the (151) TiGeSi surface in Cmcm was studied in r²SCAN, where its surface energy per unit area equals 1.41 J/m2.
Within r2SCAN+U, Sr16CuCr7Sb8O48 in I4/m (remark: the magnetic order is undecided) is found to have a magnetic moment of 0.24 μ_B/atom.
ScNi4In in F-43m was studied in r²SCAN, where its V/N equals 13.3 Å3/atom.
The (001) surface of FeCo5Ga6 in Immm was studied in r²SCAN (remark: on the CoGa side of (001), with the saddle 0.42 eV below the gas), where its ΔE‡_diss from H2(g) (r²SCAN) equals 0 eV.
the ruthenium gold silicide Ru16AuSi15 in Fm-3m was studied in r²SCAN, where its V/N equals 12.6 Å3/atom.
Within r²SCAN, beta-Al2TiO5 in Cmcm is found to have a theoretical density of 3.73 g/cc, a signed distance to the hull of all other phases (positive above) of 23 meV atom⁻¹ and a cohesive energy per atom of 6.55 eV per atom. Experimentally, Al2TiO5 (Cmcm) has a density of 3.68 g/cm³ (theoretical full density).
BiBr2F in Immm (scheme: MBD-FI, parts: layers) was studied in HSE06+TS (on r2SCAN+rVV10's structures), where its exfoliation energy per unit area (HSE06+TS-vdW) equals 7.7 meV/Å^2.
Within r2SCAN+rVV10, Reuss's bound at 300 K, the barium bismuth oxide Ba10Bi4O3 in I4/mmm is found to have a BR (300 K, r2SCAN) of 35.9 GPa.